Computed values

crystal; symmetry; functional; atomic volume [Å^3/atom]
Zn8BN; P3m1; r2SCAN meta-GGA; 14
Ra3Co(CN)3; P63/m; r2SCAN meta-GGA; 22